DFT results

| crystal | space group | case | method | remark | result |
|---|---|---|---|---|---|
| Y8P3S4 | #166 | spin-orbit: if heavy | anisotropic Eliashberg theory in r²SCAN | - | anisotropic Migdal–Eliashberg critical temperature T_c (r²SCAN, SOC-corrected where applicable) 0.0 K |
| Y3PdAl3Ge2 | #189 | - | r2SCAN | - | r2SCAN pairing gap variation over the Fermi surface, with spin-orbit correction if any 95 %; London magnetic penetration depth of the defect-free crystal (r2SCAN plus any SOC correction) 78 nm; intrinsic coherence length ξ_0 (r²SCAN, SOC-corrected where applicable) 530 nm; λ_ep⟨(ħω)²⟩ in r²SCAN, including any correction for spin–orbit coupling 196 meV²; α²F-weighted log-average phonon energy from r2SCAN, including any correction for SOC 17.8 meV |
| MnSn2O6 | #136 | - | r²SCAN+U | - | volumetric mass density 6.43 g cm⁻³; energy relative to competing phases 40 meV per atom |
| PbFCl-type NdSeF | - | - | HSE06 | 4f levels left out | theoretical E_g^dir 1.72 eV |
| CdGa4P4S | #160 | (11-23)-oriented surface | r2SCAN | may be polar | γ_surf 0.98 J m⁻² |
| Cd3Ni3(AsO4)4 | #14 | - | r²SCAN+U | - | net spin moment 0.00 Bohr magnetons per atom |
| Mg3Ni2O4(O2) | #12 | - | r2SCAN | - | shear modulus 91 GPa; Young's modulus of elasticity 231 GPa |
| TbHTe | #187 | - | r2SCAN | - | bulk modulus 75 GPa |
| Ti5CuSb3 | #193 | - | the Boltzmann equation for a metal (on r²SCAN's electron-phonon coupling, with PBEsol's spin-orbit correction) | - | electronic mean free path ℓ at T = 300 K from r²SCAN, with any spin–orbit coupling correction included 5.1 nm; phonon contribution to the electrical resistivity at 300 K at the r2SCAN level, with any spin-orbit coupling (SOC) correction included 48.66 μΩ·cm; ρ(300 K) for 8 nm × 8 nm wire (r2SCAN, SOC-corrected where applicable) 43.0 μΩ·cm; electron momentum relaxation time at 300 K (Drude model) 15.5 fs; maximum-to-minimum directional resistivity ratio from r2SCAN with any spin-orbit coupling correction 2.28; r2SCAN electron-phonon resistivity at 300 K in the lowest-resistivity direction, including any SOC correction 30.45 μΩ·cm |
| Ag2CdSnTe3S | #8 | - | r²SCAN+rVV10 | - | theoretical Kane energy parameter of the lowest vertical band-to-band transition 1.54 eV |
| RbIn3O5 | #62 | - | Boltzmann equation in the hybrid HSE06 | - | coherence fraction κ_C/κ_L at 300 K (HSE06, BTE) 17.26 %; average phonon linewidth-to-frequency ratio at 300 K from the Boltzmann transport equation with HSE06 3.64 % |
| Sc3Se2S2 | C2/m | - | G0W0@r²SCAN | - | G0W0 quasiparticle lifetime of electrons 2 eV above the Fermi level 2.1 fs; G0W0 electron inelastic scattering length at 2 eV 0.3 nm; G0W0 electron inelastic scattering length at 5 eV 0.83 nm; G0W0 hole lifetime at 2 eV 20.1 fs; hot-hole inelastic mean free path λ_h at 2 eV from one-shot GW 5.7 nm |
| HgIn4Te3 | P2/c | - | phonons alone in r²SCAN, at 300 K | - | electronic mean free path ℓ at T = 300 K calculated with r²SCAN 3.4 nm |
| Ba4Bi3O10 | #139 | (101)-oriented surface | r2SCAN | - | γ_surf 0.60 J m⁻² |
| Th3Si2S | #71 | (103)-oriented surface | r2SCAN | - | work function 3.27 eV |
| BaRhP | P213 | (201) surface | r2SCAN | - | work function 2.86 eV |
| CaAs2P | #2 | - | r²SCAN+rVV10 | - | MFP below which phonons contribute 50% of κ_lat at 300 K (r²SCAN, BTE) 19.2 nm; four-phonon (4ph) share of scattering among the phonons responsible for heat transport at 300 K from the Peierls–Boltzmann equation in r2SCAN 7.5 % |
| BaSn2P2 | #166 | (0001)-oriented surface | r2SCAN | - | γ_surf 0.19 J m⁻² |
| Co7Ni | #225 | - | r2SCAN | - | shear modulus 92 GPa; Young's modulus of elasticity 240 GPa |
| Sc2AgSi2 | P4/mbm | (201) surface | PBEsol | - | γ_surf 1.41 J m⁻² |
| PrNHCl | P63mc | - | rev-vdW-DF2 | - | ΔH_f -1.50 eV/atom |
| Mn5Fe5Si6 | #38 | - | r²SCAN+DMFT at 600 K with a fixed double counting | - | T_vis of a 10 nm metal film from DMFT 30 %; band gap in the paramagnetic state (DMFT optics) 0.0 eV; optical spectral weight ratio SW_DMFT/SW_band (0.5 eV cutoff) 105 %; DMFT-calculated linear absorption coefficient for 5000 nm light 22.5 per μm; R(5000 nm) from DMFT 80 %; solar-weighted absorptance of a smooth, flat surface from dynamical mean-field theory 48.2 % |
| Y5CdTe4 | #87 | - | r2SCAN | - | phonon-limited resistivity at 300 K along the most conductive direction (r2SCAN) 53.90 μΩ·cm; resistivity ratio of the least conductive to the most conductive direction at the r2SCAN level 1.08; ρ_ph(77 K) from Ziman's formula with r2SCAN 10.68 μΩ·cm; phonon-limited (1/ρ)(dρ/dT) at T = 300 K from r2SCAN 0.350 % per K; Drude relaxation time at 300 K (r2SCAN) 14.6 fs; r2SCAN plasma frequency 2.43 eV |
| Sc2InO | #63 | - | r2SCAN | - | MFP below which phonons contribute 50% of κ_lat at 300 K (r²SCAN, BTE) 25.5 nm; four-phonon (4ph) share of scattering among the phonons responsible for heat transport at 300 K from the Peierls–Boltzmann equation in r2SCAN 11.1 % |